Task: estimate the SCAN result for CeRh$_2$P$_2$ (No. 129).
Answer: N(E) within ~0.2 eV of E$_F$ 0.755 states/eV per atom

Q: What does r2SCAN+rVV10 give for GeIn2Te4 (R3m)?
A: The N(E) within ~0.2 eV of E$_F$ is 0.214 states/eV per atom.

Q: What does DFT (PBE) give for ZrTi2 (P6/mmm) (+0.5% biaxial strain in the (0001) plane)?
A: The N(E) within ~0.2 eV of E$_F$ is 1.081 states/eV per atom and the Fermi velocity averaged over the Fermi surface is 2.446 10⁵ m/s.

Q: What does r2SCAN meta-GGA give for NbRuCuAl (No. 47) (+2.4% biaxial strain in the (001) plane)?
A: The N(E) within ~0.2 eV of E$_F$ is 0.475 states/eV per atom, the Fermi velocity averaged over the Fermi surface is 5.224 10⁵ m/s, the E$_{strain}$ is 20.65 meV atom⁻¹ and the mean in-plane normal stress in the tension-positive convention is 9.204 GPa.

Task: estimate the DFT (PBE) result for Hf2ZrNb2N5 (I4mm).
Answer: N(E) within ~0.2 eV of E$_F$ 0.353 states/eV per atom

Q: What does PBE+D3(BJ) give for TaSnSe$_4$ (No. 164) (+3% biaxial strain in the (0001) plane, other dimensions held)?
A: The N(E) within ~0.2 eV of E$_F$ is 0.404 states/eV per atom, the E$_{strain}$ is 19.23 meV atom⁻¹ and the mean in-plane normal stress in the tension-positive convention is 4.108 GPa.

Q: What does DFT (PBEsol) give for ordered NiGe$_{0.5}$Si$_{0.5}$ (No. 31) (+2.4% uniaxial strain along [001])?
A: The N(E) within ~0.2 eV of E$_F$ is 0.308 states/eV per atom.

Task: estimate the DFT-LDA result for BaHfSb$_2$ (No. 139).
Answer: N(E) within ~0.2 eV of E$_F$ 0.855 states/eV per atom

Task: estimate the r2SCAN meta-GGA result for VAlO3 (R32).
Answer: N(E) within ~0.2 eV of E$_F$ 0.518 states/eV per atom, DOS spin polarization near E$_F$ 100 % and maximum site-projected spin moment 1.871 μ_B

Q: What does DFT (PBEsol) give for ordered Ga$_{1.5}$Al$_{0.5}$NP (No. 8) (+2.25% shear strain between [010] and [100])?
A: The N(E) within ~0.2 eV of E$_F$ is 0.084 states/eV per atom, the E$_{strain}$ is 1.125 meV atom⁻¹ and the shearing stress is 1.036 GPa.

Q: What does PW91 give for a sheet of ZrTi3Te4P2 (+1.5% biaxial strain in its plane)?
A: The N(E) within ~0.2 eV of E$_F$ is 0.393 states/eV per atom.

Task: estimate the DFT-LDA result for Li2TlIn (F-43m).
Answer: N(E) within ~0.2 eV of E$_F$ 0.247 states/eV per atom and Fermi velocity averaged over the Fermi surface 7.325 10⁵ m/s

Q: What does RPBE give for PbZnTe$_2$ (No. 166)?
A: The N(E) within ~0.2 eV of E$_F$ is 0.143 states/eV per atom.

Task: estimate the DFT-LDA result for CaFe$_2$PAs (No. 107) (-3% uniaxial strain along [100], other dimensions held).
Answer: N(E) within ~0.2 eV of E$_F$ 0.504 states/eV per atom, E$_{strain}$ 11.95 meV atom⁻¹ and σ (uniaxial, tension positive) -8.598 GPa

Task: estimate the DFT (PBE) result for Fe$_3$GaBi (No. 166) (+0.8% biaxial strain in the (0001) plane).
Answer: N(E) within ~0.2 eV of E$_F$ 0.610 states/eV per atom, DOS spin polarization near E$_F$ -2.60 %, maximum site-projected spin moment 2.241 μ_B, E$_{strain}$ 1.005 meV atom⁻¹ and mean in-plane normal stress in the tension-positive convention 1.435 GPa

Q: What does LDA (VWN) give for CrGa$_4$ (No. 71) (remark: not the ground state)?
A: The N(E) within ~0.2 eV of E$_F$ is 0.345 states/eV per atom, the DOS spin polarization near E$_F$ is -35.11 % and the maximum site-projected spin moment is 1.963 μ_B.

Task: estimate the DFT (PBE) result for Cu$_2$CrSnS$_4$ (No. 121).
Answer: N(E) within ~0.2 eV of E$_F$ 0.383 states/eV per atom, DOS spin polarization near E$_F$ 73.90 % and maximum site-projected spin moment 2.284 μ_B

Task: estimate the r2SCAN meta-GGA result for an atomically thin sheet of CuSnO$_2$ (+0.75% biaxial strain in its plane) (remark: doubtful).
Answer: N(E) within ~0.2 eV of E$_F$ 0.230 states/eV per atom

Q: What does r2SCAN meta-GGA give for B2 TaRu?
A: The N(E) within ~0.2 eV of E$_F$ is 1.470 states/eV per atom and the Fermi velocity averaged over the Fermi surface is 3.475 10⁵ m/s.

Q: What does DFT-LDA give for CoNi$_2$Si (No. 225)?
A: The N(E) within ~0.2 eV of E$_F$ is 1.261 states/eV per atom, the Fermi velocity averaged over the Fermi surface is 2.139 10⁵ m/s, the DOS spin polarization near E$_F$ is -52.26 % and the maximum site-projected spin moment is 0.947 μ_B.

Q: What does DFT (PBE) give for InAl$_3$C$_3$ (No. 187)?
A: The N(E) within ~0.2 eV of E$_F$ is 0.268 states/eV per atom.

Q: What does DFT (PBE) give for Co$_2$NBr (No. 156) (on the lattice of Co2NCl) (remark: doubtful)?
A: The N(E) within ~0.2 eV of E$_F$ is 0.976 states/eV per atom, the Fermi velocity averaged over the Fermi surface is 1.704 10⁵ m/s, the DOS spin polarization near E$_F$ is -10.06 % and the maximum site-projected spin moment is 1.457 μ_B.

Q: What does DFT (PBE) give for Fe$_3$CoB$_2$ (No. 42) (+2.4% uniaxial strain along [010])?
A: The N(E) within ~0.2 eV of E$_F$ is 0.768 states/eV per atom, the DOS spin polarization near E$_F$ is -20.62 %, the maximum site-projected spin moment is 2.029 μ_B, the E$_{strain}$ is 5.540 meV atom⁻¹ and the σ (uniaxial, tension positive) is 7.760 GPa.

Q: What does DFT (PBEsol) give for NbMoN$_2$ (No. 164) (+1% uniaxial strain along [0001])?
A: The N(E) within ~0.2 eV of E$_F$ is 0.405 states/eV per atom.